Simulation summary

| crystal | system | theory | remark | solute energy at the fracture surface, left in place after cleavage, relative to substitutional solution in bulk Cu (negative = segregates) [eV] |
|---|---|---|---|---|
| Cl at the Σ7 (321)[-111] symmetric tilt grain boundary in fcc Cu | one solute atom per 0.96 nm² | r2SCAN | not checked against measurements | -3.62 |